First-principles data

formula; space group; system; theory; result
Ba3Sc2ZrO9; P-3m1; Y on the Sc site, site fraction 1/4; BEEF-vdW; DOS within ~0.4 eV of EF 0.868 states/eV per atom
FeCo2S4; I41/amd; neutral S monovacancy, cell size N_atoms = 28; r2SCAN+rVV10; "DOS within ~0.4 eV of EF 0.506 states/eV per atom; degree of spin polarisation around EF -38.05 %; net magnetic moment of the simulation cell (spin only) 14.76 μB; largest on-site spin moment 3.288 μB"
Au5Ag2; C2/c; -; HSE; DOS within ~0.4 eV of EF 0.231 states/eV per atom
PtPdNi2; R-3m; Co substituting for Ni (next to 9 Ni and 3 Pd), 25% Co; r²SCAN; "DOS within ~0.4 eV of EF 1.077 states/eV per atom; degree of spin polarisation around EF -47.18 %; net magnetic moment of the simulation cell (spin only) 5.106 μB; largest on-site spin moment 2.139 μB"